Simulation summary

CuGa2Ru [P4/mmm, #123] by SevenNet-l3i5 (machine-learned potential) (remark: doubtful: it relaxed to a cell whose proportions differ from the given one's by over 8%) -> lowest q = 0 optical phonon frequency ν_opt (minus sign if imaginary) 88.05 cm⁻¹
Ag2PbBr4 [C2/m], Cl substituting for Br (2-fold site), 1 in 16 by DFT (PBEsol) -> calculated width of the largest electronic gap close to EF 2.214 eV, calculated gap between the highest occupied and lowest unoccupied levels 2.214 eV